Calculated properties

Mg3ZnS4 [Pmn21], no spin; r2SCAN meta-GGA; volume 21.8 Å³ per atom
Y3IrO6 [R-3], zinc on the iridium site; the study of a defect (r2SCAN, against HSE06's band edges, with one trapped carrier's self-interaction removed); defect's formation energy in mid-gap, under the growth that favours it -1.49 eV